Calculated properties

crystal	space group	functional	remark	theoretical lowest direct bandgap [eV]	median photon energy of the optical transitions [eV]
YbTlF3	Pm-3m, cubic	HSE	4f levels left out	5.696	9.642